{"compound": "monoclinic TaCa7Si2N9", "space_group": "P2_1/m, monoclinic", "method": "r2SCAN shifted to the HSE06 gap", "refractive index at long wavelengths": 2.23, "electronic permittivity": 4.98, "refractive index at 589 nm": 2.32, "birefringence at long wavelengths": 0.049, "birefringence at 589 nm": 0.078, "Abbe number": 17}
{"compound": "monoclinic C12H24Br2CaN6O7", "space_group": "C2, monoclinic", "method": "r2SCAN+rVV10 shifted to the HSE06 gap", "refractive index at long wavelengths": 1.65, "electronic permittivity": 2.72, "refractive index at 589 nm": 1.67, "birefringence at long wavelengths": 0.126, "birefringence at 589 nm": 0.134, "Abbe number": 42}
{"compound": "rhombohedral PuLiNa2Br6", "space_group": "R3, rhombohedral", "method": "r2SCAN+rVV10 shifted to the HSE06 gap", "refractive index at long wavelengths": 1.72, "electronic permittivity": 2.96, "refractive index at 589 nm": 1.74, "birefringence at long wavelengths": 0.006, "birefringence at 589 nm": 0.007, "Abbe number": 42}
{"compound": "cubic AlPtMnTi", "space_group": "F-43m, cubic", "method": "r2SCAN shifted to the HSE06 gap", "refractive index at long wavelengths": 4.47, "electronic permittivity": 20.0, "refractive index at 589 nm": 5.76, "onset of direct absorption at 1 per μm [eV]": 1.73, "calculated onset above band gap [eV]": 0.62, "onset of direct absorption at 10 per μm [eV]": 2.03}
{"compound": "cubic LuRbCs2F6", "space_group": "Fm-3m, cubic", "method": "r2SCAN shifted to the HSE06 gap", "refractive index at long wavelengths": 1.45, "electronic permittivity": 2.11, "refractive index at 589 nm": 1.46, "Abbe number": 100, "onset of direct absorption at 1 per μm [eV]": 8.47, "calculated onset above band gap [eV]": 0.35}
{"compound": "triclinic C22H28Br2N4O2PdS2", "space_group": "P-1, triclinic", "method": "r2SCAN+rVV10 shifted to the HSE06 gap", "refractive index at long wavelengths": 1.85, "electronic permittivity": 3.43, "refractive index at 589 nm": 1.92, "birefringence at long wavelengths": 0.332, "birefringence at 589 nm": 0.388, "Abbe number": 16}
{"compound": "triclinic Ti3ZrCa4Si4O20", "space_group": "P-1, triclinic", "method": "r2SCAN shifted to the HSE06 gap", "refractive index at long wavelengths": 1.90, "electronic permittivity": 3.61, "refractive index at 589 nm": 1.94, "birefringence at long wavelengths": 0.138, "birefringence at 589 nm": 0.157, "Abbe number": 31}
{"compound": "Cs5TaO4Cl2", "space_group": "Amm2", "method": "r2SCAN+rVV10 shifted to the HSE06 gap", "refractive index at long wavelengths": 1.68, "electronic permittivity": 2.84, "refractive index at 589 nm": 1.71, "birefringence at long wavelengths": 0.006, "birefringence at 589 nm": 0.006, "Abbe number": 46}
{"compound": "triclinic C22H13ClN2", "space_group": "P-1, triclinic", "method": "r2SCAN+rVV10 shifted to the HSE06 gap", "refractive index at long wavelengths": 2.02, "electronic permittivity": 4.06, "refractive index at 589 nm": 2.20, "birefringence at long wavelengths": 0.840, "birefringence at 589 nm": 1.169, "onset of direct absorption at 1 per μm [eV]": 2.83}
{"compound": "tetragonal BeMgSi2P4", "space_group": "I-4, tetragonal", "method": "r2SCAN shifted to the HSE06 gap", "refractive index at long wavelengths": 2.86, "electronic permittivity": 8.17, "refractive index at 589 nm": 3.11, "birefringence at long wavelengths": 0.032, "birefringence at 589 nm": 0.046, "onset of direct absorption at 1 per μm [eV]": 2.79}
{"compound": "tetragonal HfCs2IBr5", "space_group": "I4mm, tetragonal", "method": "r2SCAN+rVV10 shifted to the HSE06 gap", "refractive index at long wavelengths": 1.92, "electronic permittivity": 3.67, "refractive index at 589 nm": 1.98, "birefringence at long wavelengths": 0.027, "birefringence at 589 nm": 0.037, "Abbe number": 19}
{"compound": "K2Dy4Cu4Se9", "space_group": "C2/m", "method": "r2SCAN shifted to the HSE06 gap", "refractive index at long wavelengths": 2.61, "electronic permittivity": 6.81, "refractive index at 589 nm": 2.89, "birefringence at long wavelengths": 0.125, "birefringence at 589 nm": 0.189, "onset of direct absorption at 1 per μm [eV]": 2.59}
{"compound": "trigonal Pu2CeBa3O9", "space_group": "P-3m1, trigonal", "method": "r2SCAN shifted to the HSE06 gap", "refractive index at long wavelengths": 2.02, "electronic permittivity": 4.08, "refractive index at 589 nm": 2.07, "birefringence at long wavelengths": 0.004, "birefringence at 589 nm": 0.005, "Abbe number": 26}
{"compound": "NaS2", "space_group": "I-42d", "method": "r2SCAN shifted to the HSE06 gap", "refractive index at long wavelengths": 2.11, "electronic permittivity": 4.47, "refractive index at 589 nm": 2.23, "birefringence at long wavelengths": 0.225, "birefringence at 589 nm": 0.278, "Abbe number": 13}
{"compound": "monoclinic C12H24S4", "space_group": "P2_1, monoclinic", "method": "r2SCAN+rVV10 shifted to the HSE06 gap", "refractive index at long wavelengths": 1.71, "electronic permittivity": 2.91, "refractive index at 589 nm": 1.73, "birefringence at long wavelengths": 0.054, "birefringence at 589 nm": 0.057, "Abbe number": 47}
{"compound": "KNa4I5", "space_group": "Immm", "method": "r2SCAN+rVV10 shifted to the HSE06 gap", "refractive index at long wavelengths": 1.82, "electronic permittivity": 3.32, "refractive index at 589 nm": 1.87, "birefringence at long wavelengths": 0.001, "birefringence at 589 nm": 0.002, "Abbe number": 25}
{"compound": "trigonal BeTlSbCl6", "space_group": "P3, trigonal", "method": "r2SCAN+rVV10 shifted to the HSE06 gap", "refractive index at long wavelengths": 1.90, "electronic permittivity": 3.59, "refractive index at 589 nm": 1.95, "birefringence at long wavelengths": 0.079, "birefringence at 589 nm": 0.089, "Abbe number": 25}
{"compound": "Na2HfS3", "space_group": "C2/m", "method": "r2SCAN shifted to the HSE06 gap", "refractive index at long wavelengths": 2.33, "electronic permittivity": 5.43, "refractive index at 589 nm": 2.48, "birefringence at long wavelengths": 0.120, "birefringence at 589 nm": 0.166, "Abbe number": 11}
{"compound": "tetragonal MoNbMgO6", "space_group": "P4_2nm, tetragonal", "method": "r2SCAN+U shifted to the HSE06 gap", "refractive index at long wavelengths": 2.44, "electronic permittivity": 5.93, "refractive index at 589 nm": 2.66, "birefringence at long wavelengths": 0.054, "birefringence at 589 nm": 0.099, "onset of direct absorption at 1 per μm [eV]": 1.96}
{"compound": "trigonal Ac2ONF", "space_group": "P3m1, trigonal", "method": "r2SCAN shifted to the HSE06 gap", "refractive index at long wavelengths": 2.17, "electronic permittivity": 4.72, "refractive index at 589 nm": 2.25, "birefringence at long wavelengths": 0.091, "birefringence at 589 nm": 0.109, "Abbe number": 19}
{"compound": "Cs2CuMnS4", "space_group": "Fddd", "method": "r2SCAN+rVV10 shifted to the HSE06 gap", "refractive index at long wavelengths": 2.71, "electronic permittivity": 7.34, "refractive index at 589 nm": 2.17, "birefringence at long wavelengths": 0.865, "birefringence at 589 nm": 0.546, "onset of direct absorption at 1 per μm [eV]": 1.01}
{"compound": "triclinic C9H12Br2CuN4O3", "space_group": "P-1, triclinic", "method": "r2SCAN+rVV10 shifted to the HSE06 gap", "refractive index at long wavelengths": 1.86, "electronic permittivity": 3.46, "refractive index at 589 nm": 1.94, "birefringence at long wavelengths": 0.422, "birefringence at 589 nm": 0.505, "onset of direct absorption at 1 per μm [eV]": 2.68}
{"compound": "BaLaF5", "space_group": "P4/mmm", "method": "r2SCAN shifted to the HSE06 gap", "refractive index at long wavelengths": 1.57, "electronic permittivity": 2.48, "refractive index at 589 nm": 1.58, "birefringence at long wavelengths": 0.013, "birefringence at 589 nm": 0.013, "Abbe number": 93}
{"compound": "cubic K2NaCoN6O12", "space_group": "Fm-3, cubic", "measured": "refractive index 1.73", "method": "r2SCAN+U shifted to the HSE06 gap", "refractive index at long wavelengths": 1.82, "electronic permittivity": 3.30, "refractive index at 589 nm": 1.88, "Abbe number": 18, "onset of direct absorption at 1 per μm [eV]": 4.47, "calculated onset above band gap [eV]": 0.11}